Simulation summary

compound  functional  remark  standard potential E° vs. SHE [V]
aqueous half-reaction [MoOF3(OH)2]²⁻ + H⁺ + e⁻ ⇌ [MoF3(OH)3]²⁻  r2SCAN-D4/SMD//B3LYP-D4 with no outer waters  the same calculation in ωB97M-V/SMD missed its lab check; the method's mean absolute error on like measurements is 0.26 V; a species may have a lower form  -0.69
electrode reaction [Ir(OH)₃(H₂O)₃]⁺ + H⁺ + e⁻ ⇄ [Ir(OH)₂(H₂O)₄]⁺ in aqueous media  PBE0-D3(BJ)/SMD//B3LYP-D4 with no outer waters  the same calculation in ωB97M-V/SMD missed its lab check; the method's mean absolute error on like measurements is 0.38 V  0.81